Calculated properties

At the rev-vdW-DF2 level, the reaction Cu(P(CH3)3)(Cp)* → Cu(P(CH3)3)* + (Cp)* on Al-terminated θ-CuAl2(001) precovered with 3.3 (Cp) per nm² (1.83 nm² cell) (remark: the barrier may be far too high, as the path may not begin at the reactant's lowest pose; the surface itself rearranges; the layer rearranges into a higher form than its reference, and a lower one may exist; the search may have missed a lower arrangement of the layer) shows a d(Cu–C) at the transition state for the bond being cleaved of 2.72 angstrom, a magnitude of the imaginary frequency at the transition state in the rigid-slab approximation of 42 cm^-1, a q_Bader(ads) at the TS of -0.77 e and a zero-point energy correction to the forward activation energy of 0.01 eV.